1. a-InGaZnO₄ model prepared by cooling at 3 K/ps, In atom (neighbours O at 2.05, 2.13, 2.14, 2.20, 2.24 and 2.64 Å; nearest metal Ga at 2.82 Å; 4.5 Å from the defect) at an O vacancy (charge +1; the missing O was bonded to 1 Ga and 2 Zn; nearest metals Ga at 1.5 Å, Zn at 2.0 Å, Zn at 2.0 Å, Ga at 2.9 Å and Ga at 3.0 Å): HSE06 on r²SCAN geometries (remark: not checked against measurements; a learned potential made the glass; this method's Ga and In couplings were 30 to 70% too small in two measured radicals; the isotropic part lacks core polarization; this form is never the stable one in HSE06) ¹¹⁵In hyperfine tensor average (A_xx + A_yy + A_zz)/3 61.4 MHz, ¹¹⁵In HFCC (smallest-magnitude principal component) 59.5 MHz, second-strongest principal hyperfine coupling to the indium-115 nucleus 59.6 MHz, principal value of A(¹¹⁵In) with the largest magnitude 65.0 MHz